DFT results

Calculations on BaTaIr [P4/nmm] with PET-MAD-S 1.6 (machine-learned potential) yield a mean atomic volume of 28.7 Å³ per atom.
Calculations on Ba5SnS6 [C2/m] with PET-MAD-S 1.6 (machine-learned potential) yield a mean atomic volume of 31.7 Å³ per atom.
With DFT-HSE06, we obtain for tetragonal Nb2Co2SiGe [P-4m2] a mean atomic volume of 14.6 Å³ per atom.
Calculations on tetragonal Fe3B2 [P4/mbm] with DFT-r2SCAN (remark: doubtful) yield a mean atomic volume of 8.8 Å³ per atom.
Calculations on triclinic Zn3CoTe4O12 [P-1] with N12 yield a mean atomic volume of 11.8 Å³ per atom.
Calculations on orthorhombic Pd6AgAl2 [Fmmm] with SCAN+rVV10 yield a mean atomic volume of 14.5 Å³ per atom.
With MACE-MPA-0 (machine-learned potential), we obtain for CsKHgTe [P4222] a mean atomic volume of 41.3 Å³ per atom.
Calculations on monoclinic Au5Zn2 [C2/c] with SevenNet-0 (machine-learned potential) yield a mean atomic volume of 17.3 Å³ per atom.